DFT results

1. AgPtTi (No. 10): r2SCAN (remark: doubtful: it includes the strain energy of another functional's geometry) mixing enthalpy with respect to Cmmm Pt2Ag and Cmmm Ti2Ag -387.4 meV/atom